Computed values

Task: estimate the r2SCAN meta-GGA result for the (10-10) surface plane of Y6Pt7Zn in R-3.
Answer: work function 3.3 eV

Task: estimate the r2SCAN meta-GGA result for the (001) surface plane of NaCo3O6 in Cmcm.
Answer: work function 3.5 eV

Task: estimate the GGA-PBEsol result for the (0001) surface plane of CoGaAs in R-3m (without spin polarization).
Answer: work function 4.9 eV

Task: estimate the r2SCAN+rVV10 result for the (010) surface of VTe3 in Cmcm.
Answer: work function 5.0 eV

Q: What does r2SCAN+rVV10 give for the (41-50) surface plane of Lu3Pd4 in R-3?
A: The work function is 3.6 eV.

Q: What does r2SCAN+rVV10 give for the (110) surface plane of BaIrSb2 in Cmcm?
A: The work function is 2.8 eV.

Task: estimate the r2SCAN meta-GGA result for the (131) surface plane of TiWB3 in Cmcm.
Answer: work function 4.6 eV

Q: What does r2SCAN meta-GGA give for the (201) surface plane of MnFe6Si in Pm-3?
A: The work function is 4.2 eV.

Q: What does r2SCAN meta-GGA give for the (0001) surface plane of Zn2Al in P-3m1?
A: The work function is 4.2 eV.

Task: estimate the r2SCAN meta-GGA result for the (10-12) surface plane of PbHf3N2 in P6_3/mmc.
Answer: work function 3.5 eV

Q: What does r2SCAN meta-GGA give for the (120) surface plane of TaWCoNiB2 in Pmn2_1 (without spin polarization)?
A: The work function is 4.8 eV.

Q: What does r2SCAN meta-GGA give for the (114) surface plane of TiPd4Zn3 in I4/mmm?
A: The work function is 4.6 eV.

Q: What does r2SCAN meta-GGA give for the (001) surface of Mn2FeAl in Pmma?
A: The work function is 4.2 eV.

Task: estimate the r2SCAN meta-GGA result for the (100) surface of Sr2Pa3Hf5N10 in C2/m.
Answer: work function 2.1 eV

Task: estimate the r2SCAN meta-GGA result for the (221) surface plane of L12 MgPt3.
Answer: work function 4.7 eV

Task: estimate the r2SCAN meta-GGA result for the (331) surface plane of Ir2Si in Fm-3m.
Answer: work function 5.1 eV

Q: What does r2SCAN meta-GGA give for the (201) surface plane of WSi in P2_13?
A: The work function is 4.6 eV.

Task: estimate the r2SCAN meta-GGA result for the (11-20) surface plane of W2Mo2C3O2 in R-3m.
Answer: work function 4.7 eV

Task: estimate the r2SCAN meta-GGA result for the (11-20) surface plane of Ni3Ga3Ge2 in R-3m (without spin polarization).
Answer: work function 4.8 eV

Task: estimate the r2SCAN meta-GGA result for the (111) surface plane of Sc2W5B7 in Cmcm.
Answer: work function 4.4 eV

Task: estimate the r2SCAN meta-GGA result for the (13-3) surface of Ca2Hf9P12 in C2/m.
Answer: work function 4.0 eV

Task: estimate the r2SCAN meta-GGA result for the (10-12) surface plane of ThAgZn in P6_3/mmc.
Answer: work function 3.5 eV

Task: estimate the r2SCAN meta-GGA result for the (0001) surface plane of Sc2Zr2Tl4C3 in P-3m1.
Answer: work function 4.0 eV

Task: estimate the r2SCAN meta-GGA result for the (010) surface plane of Rh3In5GaTe in Fmm2.
Answer: work function 4.1 eV